Calculated properties

We ran rev-vdW-DF2 on SnGeSb$_{4}$Te$_{8}$ (P2/m) (+1.5% uniaxial strain along [100]) and found that its E$_{strained}$ − E$_{unstrained}$ is 1.164 meV atom⁻¹ and its uniaxial stress σ (positive in tension) is 0.784 GPa.
When ScInAlN$_{3}$ (Imm2) (-1% uniaxial strain along [001]) is calculated with SevenNet-l3i5 (machine-learned potential), the E$_{strained}$ − E$_{unstrained}$ is 0.996 meV atom⁻¹ and the uniaxial stress σ (positive in tension) is -2.892 GPa.
We ran PET-OMAD-S (machine-learned potential) on RbYCdN$_{2}$ (P222) (+2.4% biaxial strain in the (100) plane, other dimensions held) and found that its E$_{strained}$ − E$_{unstrained}$ is 7.781 meV atom⁻¹ and its direction-averaged in-plane stress σ$_{ip}$ (positive for tension) is 2.074 GPa.
We ran r2SCAN+rVV10 on Ta2WMoSe8 (Pmm2) (+3.6% biaxial strain in the (010) plane) and found that its E$_{strained}$ − E$_{unstrained}$ is 33.50 meV atom⁻¹ and its direction-averaged in-plane stress σ$_{ip}$ (positive for tension) is 6.829 GPa.
When CuBr-IV (P4/nmm) (+1.5% biaxial strain in the (001) plane) is calculated with PET-OMat-S+D3(BJ) (machine-learned potential), the E$_{strained}$ − E$_{unstrained}$ is 1.507 meV atom⁻¹ and the direction-averaged in-plane stress σ$_{ip}$ (positive for tension) is 0.746 GPa.
When Ba$_{2}$SbI (P4/mmm) (+2.4% biaxial strain in the (001) plane, other dimensions held) is calculated with PET-OMAD-S (machine-learned potential), the E$_{strained}$ − E$_{unstrained}$ is 9.746 meV atom⁻¹ and the direction-averaged in-plane stress σ$_{ip}$ (positive for tension) is 1.400 GPa.
We ran PET-OMat-S (machine-learned potential) on ordered Hf$_{0.5}$Zr$_{0.5}$O$_{2}$ (Pc) (+1% biaxial strain in the (001) plane) and found that its E$_{strained}$ − E$_{unstrained}$ is 3.128 meV atom⁻¹ and its direction-averaged in-plane stress σ$_{ip}$ (positive for tension) is 4.341 GPa.
We ran DFT (PBEsol) on InSbOF$_{5}$ (C2/m) (+6.75% shear strain between [001] and [010]) and found that its E$_{strained}$ − E$_{unstrained}$ is 2.575 meV atom⁻¹ and its shear stress τ is 0.781 GPa.
When Hf$_{2}$CoPt$_{3}$Si$_{4}$ (P$\bar{4}$m2) (+3% biaxial strain in the (001) plane) is calculated with MACE-MPA-0 (machine-learned potential), the E$_{strained}$ − E$_{unstrained}$ is 16.09 meV atom⁻¹ and the direction-averaged in-plane stress σ$_{ip}$ (positive for tension) is 5.202 GPa.
When a two-dimensional (2D) nanosheet of ZrSnN$_{2}$Cl$_{2}$ (+2% biaxial strain in its plane) is calculated with DFT (PBEsol), the E$_{strained}$ − E$_{unstrained}$ is 8.078 meV atom⁻¹ and the average in-plane stress σ$_{2D}$ (+ tensile, − compressive) is 3.518 N/m.
When BaCuRuAs$_{2}$ (I$\bar{4}$m2) (+1% uniaxial strain along [001]) is calculated with SevenNet-0 (machine-learned potential), the E$_{strained}$ − E$_{unstrained}$ is 0.182 meV atom⁻¹ and the uniaxial stress σ (positive in tension) is 0.277 GPa.
We ran Buckingham (force field) on TiO$_{2}$ (P6$_{2}$22) (+2% biaxial strain in the (10-10) plane, other dimensions held) and found that its E$_{strained}$ − E$_{unstrained}$ is 8.565 meV atom⁻¹ and its direction-averaged in-plane stress σ$_{ip}$ (positive for tension) is 3.114 GPa.
When BaSrZr$_{2}$O$_{6}$ (P4/mmm) (-1.5% biaxial strain in the (001) plane) is calculated with DFT (PBEsol), the E$_{strained}$ − E$_{unstrained}$ is 8.119 meV atom⁻¹ and the direction-averaged in-plane stress σ$_{ip}$ (positive for tension) is -6.093 GPa.
When Ge5Si11 (Pm) (+2% biaxial strain in the (010) plane) is calculated with DFT (PBE), the E$_{strained}$ − E$_{unstrained}$ is 9.340 meV atom⁻¹ and the direction-averaged in-plane stress σ$_{ip}$ (positive for tension) is 3.525 GPa.
When InGa$_{2}$As$_{3}$ (P3m1) (+1.6% biaxial strain in the (10-10) plane, other dimensions held) is calculated with DFT (PBEsol), the E$_{strained}$ − E$_{unstrained}$ is 5.435 meV atom⁻¹ and the direction-averaged in-plane stress σ$_{ip}$ (positive for tension) is 2.272 GPa.
When K3ZnH5 (I4/mcm) (+1.5% biaxial strain in the (100) plane) is calculated with PET-OMat-S (machine-learned potential), the E$_{strained}$ − E$_{unstrained}$ is 0.827 meV atom⁻¹ and the direction-averaged in-plane stress σ$_{ip}$ (positive for tension) is 0.487 GPa.